Simulation summary

r²SCAN gives SrMgCd₅ (I4̄m2, tetragonal) a ρ_calc of 6.739 g/cm³, an average nearest-neighbor distance ⟨dNN⟩ of 2.959 Å, an a of 7.584 Å, a unit cell dimension c of 5.776 Å and an average distance from the Cd site to its first coordination shell of 3.156 Å.
r²SCAN+rVV10 gives Sn3O2I2 (C2/m) a mean bond length between the O site and its 5 nearest neighbours of 2.480 Å.
r²SCAN predicts that LaEr₂NC₂ (P3̄m1, trigonal) has a formation energy per atom of -0.6 eV per atom.
HSE06 gives Cs₃Li₂Cl₅ (Imm2, orthorhombic) (fixed Cs₃Li₂Br₅ cell) a calculated energy band gap of 5.7 eV.
r²SCAN gives full-Heusler TaFe₂Al a min. optical phonon freq. at Γ (imag. as negative) of 222.8 cm⁻¹, an average κL at room temperature of 34.53 W m⁻¹ K⁻¹ and an isotropic average of the lattice thermal conductivity tensor at room temperature in the absence of isotopic disorder of 35.05 W m⁻¹ K⁻¹.
LAK predicts that NaCO3 (R-3c) (remark: doubtful: it includes the strain energy of another functional's geometry) has a formation energy per atom of -1.5 eV per atom.
r²SCAN predicts that MgGa₄As₄Se (R3m, rhombohedral) has a direction-averaged hole mass mh (harmonic mean) of 0.155 m0.
PBEsol gives MgZnIn (F-43m) a V/N of 21 A^3/atom.
LDA gives Sc2AlIn (Fm-3m) a formation energy per atom of -0.5 eV per atom.
r²SCAN gives MnIrCoPb (F-43m) (at 12 GPa) a magnetic moment of 1.3 μ_B/atom.
HISS+SOC gives MgHgSn₂As₄ (I4̄, tetragonal) a V/N of 27 A^3/atom.
WC predicts that CoBiS (Pmn2₁, orthorhombic) (remark: doubtful: it includes the strain energy of another functional's geometry) has a formation energy per atom of -0.3 eV per atom.
OFR2 predicts that Ca4SeS5 (Cm) (remark: doubtful) has an effective mass of electrons of 0.34 m0.
r²SCAN gives Ca₃SeC₃ (P6̄m2, hexagonal) ((0001) in-plane biaxial strain of +2%) a calculated Eg^dir of 2.190 eV.
SG4 gives Cs₂K₂OAt₂ (I4/mmm, tetragonal) a V/N of 42 A^3/atom.
PET-MAD-S 1.6 (machine-learned potential) predicts that AgGa₃As₂Te₂ (P4̄m2, tetragonal) has an elastic constant C44 of 28.34 GPa, a Poisson's ratio (Voigt–Reuss–Hill average) of 0.297, a polycrystalline longitudinal sound velocity of 3.905 km/s, a transverse elastic wave velocity in the polycrystal of 2.100 km/s and a Debye characteristic temperature from elastic data of 233.8 K.
PET-MAD-S 1.6 (machine-learned potential) gives In3Al5P6As2 (R3m) (remark: without LO-TO splitting) a highest-frequency Γ mode without LO–TO splitting of 462 cm⁻¹.
r²SCAN gives TiTa₂C₃ (C2/m, monoclinic) an electronic density of states near the Fermi level (within about 0.4 eV) of 0.290 states/eV per atom.
HISS gives NbTiMo₄ (P3m1, trigonal) a V/N of 16 A^3/atom.
HSE06 gives PtAlO₄ (Cmmm, orthorhombic) an electronic density of states near the Fermi level (within about 0.2 eV) of 0.325 states/eV per atom.
HSE06 predicts that RbCsAuBi (Ama2, orthorhombic) has a V/N of 43 A^3/atom.
PBEsol predicts that Ga2AsTe (R-3m) has an electronic density of states near the Fermi level (within about 0.2 eV) of 0.332 states/eV per atom, a mean Fermi speed of 9.373 10⁵ m/s, a Hill shear modulus of 36.39 GPa, a Hill-averaged Young's modulus of 93.03 GPa, an elastic constant C11 of 118.2 GPa and an elastic constant C12 of 41.64 GPa.
PBEsol predicts that HfZrGeP (R3m, rhombohedral) has a calculated energy band gap of 0.0 eV.
HSE06 predicts that CoAlGe (P4/nmm, tetragonal) ((110) in-plane biaxial strain of +2%) has a V/N of 15 A^3/atom.